DFT results

At the r²SCAN+SOC level, Pt3SiGe4 [R3m] shows a mean atomic volume of 19.4 Å^3/atom. At the MS2 level, Y2SSe2 [Immm] (remark: doubtful: it includes the strain energy of another functional's geometry) shows a formation energy per atom of -2.09 eV/atom. At the TM level, AgCu2SiS4 [I-42m, tetragonal] shows a DOS within ~0.2 eV of EF of 0.771 states/eV per atom. According to M11, Nowotny–Juza LiZnAs ([110] axis strained uniaxially by +2%) has a calculated Eg of 5.54 eV. In the lab, unstrained LiZnAs (F-43m) shows a band gap of 1.51 eV. According to PBEsol, Sc3Se2S [Immm, orthorhombic] ([001] axis strained uniaxially by -1%) has a mean atomic volume of 18.7 Å^3/atom. According to HSE06, BSe [P-3m1, trigonal] (remark: doubtful: it includes the strain energy of another functional's geometry) has a formation energy per atom of -0.22 eV/atom. At the PBEsol level, Cu2ZnGeTe3S [Cm, monoclinic] ([010] axis strained uniaxially by +2.4%) shows a mean atomic volume of 24.5 Å^3/atom. At the r2SCAN level, Mg5S3Se2 [Cm, monoclinic] (+1.2% (001) biaxial strain) shows a lowest zone-center optical phonon frequency (negative if imaginary) of 73.11 1/cm, a mean electronic dielectric constant ε∞ of 3.970 and a polarization-averaged long-wavelength refractive index of 1.992. At the r2SCAN level, GeO2 [I-4m2, tetragonal] shows a maximum zone-centre phonon frequency ω_max of the modelled cell of 956.6 1/cm. At the r2SCAN level, the hafnium gallium carbide Hf5Ga2C3 [R-3m, rhombohedral] shows a length of lattice vector a of 3.287 angstrom, a length of lattice vector c of 49.67 angstrom, a density of 11.45 g/cm³, a mean nearest-neighbour distance of 2.393 angstrom, a shortest C–X distance (X in the first shell) of 2.229 angstrom and a longest C–X distance (X = first-shell neighbor) of 2.351 angstrom. At the r2SCAN level, the Ni-Cu-Ag-Al compound Ni4CuAgAl6 [C2/m, monoclinic] shows a mean distance d_avg of the 12 nearest atoms from the Ni site of 2.655 angstrom. According to PBEsol, Pb2SSe [I41/amd, tetragonal] (at 2 GPa) has a lowest zone-center optical phonon frequency (negative if imaginary) of 37.29 1/cm. At the HSE06 level, the platinum tin antimonide PtSnSb [Pmn21, orthorhombic] shows a calculated Eg of 0.00 eV. At the PBEsol level, the V-Mo-Pt-Ni compound VMoPtNi [Pmmm, orthorhombic] shows a formation energy per atom of -0.30 eV/atom. According to PBEsol, Ca2Rh3Co2B4 [Fmmm] has a lowest zone-center optical phonon frequency (negative if imaginary) of 97.55 1/cm, an electron-phonon coupling parameter of 0.452 and an electron mean free path (EMFP) at 300 K of 6.021 nm. According to r2SCAN, Cd4SSeTe2 [I-42m, tetragonal] (lattice parameters set to Hg4SSeTe2 values) has a calculated Eg of 0.91 eV. According to HSE06, In5PAs2Sb2 [Imm2, orthorhombic] (+3.6% [100]/[001] shear strain) has a calculated Eg (direct) of 0.254 eV. According to r2SCAN, the hafnium zirconium titanium nitride Hf2Zr3TiN6 [P-62m, hexagonal] has a DOS within ~0.4 eV of EF of 0.295 states/eV per atom. According to HSE06, YGaOSe2 [P4/nmm, tetragonal] (lattice parameters set to YInOSe2 values) (remark: without LO-TO splitting) has a top zone-centre optical mode of 484 1/cm. According to PBEsol, Ag2Ge2Si2As5P [P1, triclinic] has a density of 5.108 g/cm³, a mean nearest-neighbour distance of 2.375 angstrom, a length of lattice vector a of 6.880 angstrom, a unit-cell edge length b of 6.898 angstrom, a length of lattice vector c of 6.968 angstrom and an average distance from P to its 4 nearest neighbors of 2.359 angstrom. At the TASK level, MoGaOI4 [C2, monoclinic] shows a maximum spin magnetic moment on a single atom of 1.301 μB. According to r2SCAN, the W-Fe compound WFe5 [P-62m, hexagonal] has a mean atomic volume of 10.9 Å^3/atom. According to PBEsol, Ba3Zr2PbO9 [P-3m1] has a Hill-averaged shear modulus GH of 84.26 GPa, a modulus of elasticity (Hill average) of 212.7 GPa, an elastic stiffness coefficient c11 of 258.1 GPa, an elastic stiffness coefficient c12 of 90.61 GPa and an elastic stiffness coefficient c13 of 98.17 GPa. According to r2SCAN, Cs2ZnSn [Cmcm] has an effective mass of electrons of 0.72 m₀.